First-principles data

Si2N2O (space group Cmc21), P on Si's site next to interstitial H, charge -1, spin 1/2, about C1 symmetry, nucleus: N with 2 Si at 1.64 to 1.65 Å, 2.76 Å from the atom with the most spin by DFT-HSE06 (remark: this charge is never the stable one) -> isotropic ¹⁴N hyperfine coupling a 18.7 MHz, axial ¹⁴N hyperfine coupling b (A∥ = a + 2b) 2.93 MHz, quadrupole coupling eQVzz/h of ¹⁴N 1.11 MHz, field-gradient asymmetry η 0.77, net spin on the atom (in its Voronoi cell) 0.065 electrons, net s spin on the atom (in its PAW sphere) 0.007 electrons
Nb(CH$_{3}$)$_{3}$Cl$_{2}$ + SiH$_{2}$Cl$_{2}$ → Nb(CH$_{3}$)$_{2}$Cl$_{3}$ + SiH$_{2}$ClCH$_{3}$ (gas-phase ligand exchange) by ωB97X-D3(BJ) -> Nb-Cl distance (new bond in the first product) 2.27 Å, Nb-Cl Mayer bond order (new bond in the first product) 1.08, Hirshfeld charge on the Nb in the first product 0.77 e, Si-C distance (new bond in the second product) 1.86 Å, Si-C Mayer bond order (new bond in the second product) 1.13, Hirshfeld charge on the Si in the second product 0.35 e
zinc-blende GaP, Zn$_{\mathrm{i}}$ defect, charge +2, no free-carrier scattering, 1e20 defects/cm³ by HSE06 (partly with r²SCAN force constants) + T-matrix and Boltzmann transport (remark: the same calculation in r2SCAN missed its lab check on dopants that give free carriers; the defect's scattering is probably a little low) -> mean phonon-defect scattering rate from the force-constant change alone (0.5 THz) 0.0025 ns⁻¹, mean phonon-defect scattering rate from the force-constant change alone (1 THz) 0.056 ns⁻¹, mean phonon-defect scattering rate from the force-constant change alone (1.5 THz) 0.53 ns⁻¹, mean phonon-defect scattering rate from the force-constant change alone (2 THz) 4.1 ns⁻¹, mean phonon-defect scattering rate from the force-constant change alone (3 THz) 56 ns⁻¹
SiBrI adsorbed on the (110) facet of Mo$_{3}$Si with Si as the terminating layer by RPBE//rev-vdW-DF2 (remark: the same calculation in rev-vdW-DF2 missed its lab check; some starts fell apart, so it may be short-lived) -> formation energy (against HBr(g), SiH4(g), HI(g) and H2(g)) -1.94 eV
clean Rh(111), Si atom (in SiH; bonded to H, and to 3 Rh of the surface) of reacted SiH3 (split into SiH (on Rh) and 2 × H (on Rh)), coverage 1.01 per nm² by RPBE ΔSCF on r²SCAN+rVV10 geometries (remark: its lab check passed, but had no case like this; other products may be lower) -> core-level Si 2p3/2 binding energy (from the Fermi level, calibrated to one measured line) 99.13 eV
amorphous In-Ga-Zn-O (In:Ga:Zn = 5:1:3), O atom (neighbours In at 2.11 Å (which has 6 O), In at 2.12 Å (6 O), In at 2.21 Å (6 O)), defect-free, quenched sample 1, 1 eV broadening, energy scale calibrated to ZnO's measured peak by LAK with a full core hole on r²SCAN geometries (remark: such values missed their lab check; a learned potential made the glass) -> onset of the O K-edge absorption (where the cross-section reaches 0.25 Mb) 530.99 eV, centroid of the O K-edge absorption (over 528 to 548 eV) 538.56 eV, peak energy of the O K-edge absorption (1st of 5 peaks) 532.7 eV, peak energy of the O K-edge absorption (2nd of 5 peaks) 537.9 eV, peak energy of the O K-edge absorption (3rd of 5 peaks) 539.5 eV, peak energy of the O K-edge absorption (4th of 5 peaks) 544.1 eV
amorphous Si$_{3}$N$_{4}$ surface with 4.3 NH$_{2}$ nm⁻² and 4.3 NH nm⁻², reaction N-H* + HfCp2Cl2 → N-Hf(C5H5)2Cl* + HCl (HfCp2Cl2 = dichlorobis(cyclopentadienyl)hafnium), 1.16 nm² cell, gas at 10 Pa by transition-state theory on optB88-vdW//r²SCAN+rVV10 (remark: r2SCAN+rVV10 missed its lab check on sticking probabilities; its edge-sharing tetrahedra may be unusually reactive; one patch of a glass that a learned potential made; the slab has a lower form) -> log10 of the reaction probability per collision (250 °C) -5.6
gaseous SbFBr, name: bromofluoroantimony by CCSD(T)//ωB97X-D3(BJ) (remark: not checked against measurements; a ground state's spin is unsure) -> adiabatic electron affinity 1.73 eV, anion vertical detachment energy 1.81 eV